1. amorphous InGaZnO_x (In/Ga/Zn molar ratio 1/4/1), H atom (neighbours In at 1.83 Å (which has 5 O); nearest O at 2.69 and 2.75 Å) at an O vacancy holding one H (charge 0; as H on metal; the missing O was bonded to 1 In, 1 Ga and 1 Zn; nearest metals Zn at 2.3 Å, Ga at 2.4 Å, In at 2.6 Å, Ga at 2.9 Å and Zn at 3.1 Å): HSE06 on r²SCAN geometries (remark: not checked against measurements; a learned potential made the glass; this form is never the stable one in HSE06) isotropic hyperfine coupling a_iso(¹H) 10 MHz, principal value of A(¹H) with the smallest magnitude 8.4 MHz, A_mid(¹H) (hyperfine principal value of intermediate magnitude) 8.6 MHz, A_max(¹H) (hyperfine principal value of largest magnitude) 12.9 MHz
2. amorphous InGaZnO_x (In/Ga/Zn molar ratio 5/1/6), H atom (neighbours Ga at 1.62 Å (which has 3 O), In at 2.13 Å (3 O); nearest O at 2.74 and 2.82 Å) at an O vacancy holding one H (charge 0; as H on metal; the missing O was bonded to 1 In, 1 Ga and 1 Zn; nearest metals Ga at 2.0 Å, In at 2.1 Å, Zn at 2.5 Å, Zn at 3.3 Å and Zn at 3.7 Å): r²SCAN (remark: not checked against measurements; a learned potential made the glass; it may ionize in a larger cell; this form is never the stable one in HSE06) isotropic hyperfine coupling a_iso(¹H) 97 MHz, principal value of A(¹H) with the smallest magnitude 91.0 MHz, A_mid(¹H) (hyperfine principal value of intermediate magnitude) 94.0 MHz, A_max(¹H) (hyperfine principal value of largest magnitude) 104 MHz
3. amorphous GaZnO_x (Ga/Zn = 1/2), H atom (neighbours Ga at 1.62 Å (which has 3 O), Zn at 1.97 Å (3 O); nearest O at 2.76 and 2.85 Å) at an O vacancy holding one H (charge 0; as H on metal; the missing O was bonded to 1 Ga and 3 Zn; nearest metals Ga at 2.0 Å, Zn at 2.0 Å, Zn at 2.3 Å, Zn at 2.4 Å and Ga at 3.6 Å): LAK on r²SCAN geometries (remark: not checked against measurements; a learned potential made the glass; this form is never the stable one in HSE06) isotropic hyperfine coupling a_iso(¹H) 40.5 MHz, principal value of A(¹H) with the smallest magnitude 37.3 MHz, A_mid(¹H) (hyperfine principal value of intermediate magnitude) 38.5 MHz, A_max(¹H) (hyperfine principal value of largest magnitude) 45.8 MHz
4. amorphous InGaZnO4, H atom (neighbours Zn at 1.65 Å (which has 3 O), Ga at 1.73 Å (3 O); nearest O at 2.48 and 2.84 Å) at an O vacancy holding one H (charge 0; as H on metal; the missing O was bonded to 2 Ga and 1 Zn; nearest metals Ga at 1.7 Å, Ga at 1.8 Å, Zn at 2.0 Å, Zn at 3.8 Å and In at 3.8 Å): HSE06 on r²SCAN geometries (remark: not checked against measurements; a learned potential made the glass; it may ionize in a larger cell; this form is never the stable one in HSE06) isotropic hyperfine coupling a_iso(¹H) 230 MHz, principal value of A(¹H) with the smallest magnitude 226 MHz, A_mid(¹H) (hyperfine principal value of intermediate magnitude) 228 MHz, A_max(¹H) (hyperfine principal value of largest magnitude) 235 MHz
5. amorphous InGaZnO_x (In/Ga/Zn molar ratio 1/1/4), H that isn't a hydroxyl's at an O vacancy holding one H (charge 0; with one electron trapped on metals): r²SCAN (remark: not checked against measurements; a learned potential made the glass; such forms are almost never the stable ones; most sites may ionize in a larger cell; some sites have a separate and much higher structure than the next lower charge's) ¹H isotropic hyperfine coupling a_iso averaged over 11 sites 77 MHz, isotropic part of the hydrogen-1 hyperfine tensor (lowest of 11 sites) 6.0 MHz, isotropic ¹H HFCC (max. of 11 sites) 150 MHz, spread (1 s.d.) of the isotropic hyperfine constant a_iso of ¹H among 11 sites 53 MHz, ¹H Fermi-contact hyperfine coupling, mean of the 3 sites with 1 bonded In and 1 bonded Zn 89 MHz, ¹H Fermi-contact hyperfine coupling, mean of the 3 sites with 2 bonded Zn 85 MHz
6. amorphous InGaZnO_x (In/Ga/Zn molar ratio 3/1/2), H atom (neighbours In at 1.79 Å (which has 4 O), Zn at 2.12 Å (4 O); nearest O at 2.37 and 2.58 Å) at an O vacancy with one H 2.7 Å away (charge 0; as H on metal; the missing O was bonded to 1 In, 1 Ga and 2 Zn; the metals nearest to the vacant site are Ga at 1.7 Å, In at 2.0 Å, Zn at 2.8 Å, Zn at 3.0 Å and Zn at 3.0 Å): LAK on r²SCAN geometries (remark: not checked against measurements; a learned potential made the glass; it may ionize in a larger cell; this form is never the stable one in HSE06) isotropic hyperfine coupling a_iso(¹H) 98 MHz, principal value of A(¹H) with the smallest magnitude 97.0 MHz, A_mid(¹H) (hyperfine principal value of intermediate magnitude) 98.0 MHz, A_max(¹H) (hyperfine principal value of largest magnitude) 100 MHz
7. amorphous InGaZnO_x (In/Ga/Zn molar ratio 4/1/1), H atom (neighbours Zn at 1.59 Å (which has 3 O), In at 1.86 Å (4 O); nearest O at 2.27 and 2.51 Å) at an O vacancy with one H 2.9 Å away (charge 0; as H on metal; the missing O was bonded to 3 In and 1 Zn; the metals nearest to the vacant site are In at 2.1 Å, In at 2.2 Å, Zn at 2.3 Å, In at 2.3 Å and In at 3.6 Å): LAK on r²SCAN geometries (remark: not checked against measurements; a learned potential made the glass; it may ionize in a larger cell; this form is never the stable one in HSE06) isotropic hyperfine coupling a_iso(¹H) 25.6 MHz, principal value of A(¹H) with the smallest magnitude 24.4 MHz, A_mid(¹H) (hyperfine principal value of intermediate magnitude) 24.7 MHz, A_max(¹H) (hyperfine principal value of largest magnitude) 27.7 MHz
8. amorphous InGaZnO_x (In/Ga/Zn molar ratio 4/2/3), H that isn't a hydroxyl's at an O vacancy holding one H (charge 0; with one electron trapped on metals): HSE06 on r²SCAN geometries (remark: not checked against measurements; a learned potential made the glass; such forms are almost never the stable ones; most sites may ionize in a larger cell; some sites have a separate and much higher structure than the next lower charge's) ¹H isotropic hyperfine coupling a_iso averaged over 12 sites 101 MHz, isotropic part of the hydrogen-1 hyperfine tensor (lowest of 12 sites) 6.0 MHz, isotropic ¹H HFCC (max. of 12 sites) 370 MHz, spread (1 s.d.) of the isotropic hyperfine constant a_iso of ¹H among 12 sites 99 MHz
9. amorphous-phase Ga2O3, H atom (neighbours Ga at 1.54 Å (which has 3 O); nearest O at 2.86 and 2.87 Å) at an O vacancy holding one H (charge 0; as H on metal; the missing O was bonded to 3 Ga; nearest metals Ga at 1.6 Å, Ga at 1.8 Å, Ga at 2.3 Å, Ga at 3.3 Å and Ga at 3.7 Å): LAK on r²SCAN geometries (remark: not checked against measurements; a learned potential made the glass; this form is never the stable one in HSE06) isotropic hyperfine coupling a_iso(¹H) 102 MHz, principal value of A(¹H) with the smallest magnitude 99.0 MHz, A_mid(¹H) (hyperfine principal value of intermediate magnitude) 100 MHz, A_max(¹H) (hyperfine principal value of largest magnitude) 106 MHz
10. amorphous GaZnO_x (Ga/Zn = 1/1), H atom (neighbours Zn at 1.67 Å (which has 3 O), Zn at 1.82 Å (3 O); nearest O at 2.52 and 2.82 Å) at an O vacancy holding one H (charge 0; as H on metal; the missing O was bonded to 1 Ga and 3 Zn; nearest metals Zn at 1.8 Å, Zn at 1.9 Å, Ga at 1.9 Å, Ga at 2.9 Å and Zn at 3.0 Å): r²SCAN (remark: not checked against measurements; a learned potential made the glass; it may ionize in a larger cell; this form is never the stable one in HSE06) isotropic hyperfine coupling a_iso(¹H) 170 MHz, principal value of A(¹H) with the smallest magnitude 165 MHz, A_mid(¹H) (hyperfine principal value of intermediate magnitude) 167 MHz, A_max(¹H) (hyperfine principal value of largest magnitude) 177 MHz
11. amorphous GaZnO_x (Ga/Zn = 2/1), H that isn't a hydroxyl's at an O vacancy holding one H (charge 0; with one electron trapped on metals): LAK on r²SCAN geometries (remark: not checked against measurements; a learned potential made the glass; such forms are almost never the stable ones; some sites may ionize in a larger cell; some sites aren't minima in HSE06) ¹H isotropic hyperfine coupling a_iso averaged over 26 sites 54 MHz, isotropic part of the hydrogen-1 hyperfine tensor (lowest of 26 sites) 1.0 MHz, isotropic ¹H HFCC (max. of 26 sites) 159 MHz, spread (1 s.d.) of the isotropic hyperfine constant a_iso of ¹H among 26 sites 50 MHz, ¹H Fermi-contact hyperfine coupling, mean of the 3 sites with 1 bonded Ga 33 MHz, ¹H Fermi-contact hyperfine coupling, mean of the 9 sites with 2 bonded Ga 65 MHz